Calculated properties

formula  symmetry  case  theory  remark  substitutional energy [eV]
Co2Cu  P-3m1  Zn substituting for Co, 1 in 18  GGA-PBEsol  -  0.03
ordered LiBr0.5Cl0.5  #74  iodine-on-bromine substitution (site 1 of 2), 1 in 8  r²SCAN+D3(BJ)  doubtful: it includes the strain energy of another functional's geometry  0.98
ScZnAlO4  #160  indium-on-zinc substitution, under -3% of biaxial strain in the (0001) plane (on the ordered crystal's own axes), 1 in 4  PET-OMat-S (machine-learned potential)  -  1.72
Ag2CdTiO4  #164  zirconium-on-titanium substitution, 1 in 4  MACE-MPA-0 (machine-learned potential)  -  -0.74